{"compound": "W((CH3)3CN)(N(CH3)2) adsorbed on W(110)", "method": "rev-vdW-DF2", "shortest W_ads–W_surf distance [Å]": 2.55, "minimum adsorbate–surface N–W distance [Å]": 2.00, "longest carbon-carbon bond length in the adsorbate [Å]": 1.54, "maximum W-N bond length within the adsorbate [Å]": 2.15, "maximum C-N bond length within the adsorbate [Å]": 1.48}